Task: estimate the DFT-r2SCAN result for MoIr on O-terminated diamond(001).
Answer: interfacial energy σ -0.28 J/m²

Task: estimate the DFT-r2SCAN result for the YGa2/β-Ga2O3 (001) metal-semiconductor junction.
Answer: interfacial energy σ -0.90 J/m²

Task: estimate the DFT-r2SCAN result for the trivanadium silicide/silicon (111) metal-semiconductor junction, with Ga segregation.
Answer: interfacial energy σ 0.76 J/m²

Task: estimate the DFT-r2SCAN result for Ti2AlC on InP(110).
Answer: interfacial energy σ -0.27 J/m²

Task: estimate the DFT-r2SCAN result for the Ta2Co/aluminum nitride (000-1) metal-semiconductor junction.
Answer: interfacial energy σ 2.95 J/m²

Task: estimate the DFT-r2SCAN result for the cobalt monosilicide/aluminum phosphide (110) metal-semiconductor junction.
Answer: interfacial energy σ 1.92 J/m²

Task: estimate the DFT-r2SCAN result for the titanium hydride/β-Ga2O3 (-201) metal-semiconductor junction.
Answer: interfacial energy σ -2.29 J/m²

Task: estimate the DFT-r2SCAN result for the Y3Si5/silicon (100) metal-semiconductor junction, with Ir segregation.
Answer: interfacial energy σ 0.50 J/m²

Task: estimate the DFT-r2SCAN result for the Yb3Ge5/6H-SiC (000-1) metal-semiconductor junction.
Answer: interfacial energy σ 2.01 J/m²

Q: What does DFT-r2SCAN give for the ZrNi3/AlGaN2 (10-10) metal-semiconductor junction?
A: The interfacial energy σ is 0.71 J/m².

Task: estimate the DFT-r2SCAN result for the ScPd2Ga/CdZnTe2 (001) metal-semiconductor junction.
Answer: interfacial energy σ 0.16 J/m²

Q: What does DFT-r2SCAN give for the TiPt8/gallium antimonide (110) metal-semiconductor junction?
A: The interfacial energy σ is -0.42 J/m².